DFT results

crystal & functional & remark & result \\
\hline
adsorbed CH$_3$CH$_2$CH$_2$CH$_2$ on Co(0001) & rev-vdW-DF2 & - & shortest C–Co bond length between adsorbate and surface 2.14 Å; shortest H–Co bond length between adsorbate and surface 1.80 Å; length of the longest C-C bond within the adsorbed species 1.53 Å; C–H bond distance in the adsorbate 1.17 Å \\
CoCp2 adsorbed on Al/Co-terminated CoAl(110) & rev-vdW-DF2 & the program warned about an electronic state & shortest C–Co bond length between adsorbate and surface 2.06 Å; shortest H–Co bond length between adsorbate and surface 1.67 Å; maximum Co–C bond distance in the adsorbate 2.15 Å; maximum C–H bond distance in the adsorbate 1.19 Å; length of the longest C-C bond within the adsorbed species 1.47 Å \\
SiH2CH2CHCH2 adsorbed on Co/Si-terminated CoSi(100) & rev-vdW-DF2 & - & shortest C–Co bond length between adsorbate and surface 2.07 Å; shortest Si–Co bond length between adsorbate and surface 2.27 Å; shortest Si-Si bond length at the adsorbate/surface interface 2.78 Å; shortest H–Co bond length between adsorbate and surface 1.58 Å; length of the longest C-C bond within the adsorbed species 1.50 Å; C–Si bond distance in the adsorbate 1.91 Å \\
SiH$_2$OC(CH$_3$)(CHC(CH$_3$)(O)) adsorbed on Co/Si-terminated CoSi$_2$(110) & rev-vdW-DF2 & - & shortest C–Co bond length between adsorbate and surface 2.09 Å; shortest O–Si bond length between adsorbate and surface 1.72 Å; shortest C–Si bond length between adsorbate and surface 1.94 Å; shortest Si–Co bond length between adsorbate and surface 2.23 Å; shortest Si-Si bond length at the adsorbate/surface interface 2.36 Å; shortest H–Co bond length between adsorbate and surface 1.61 Å \\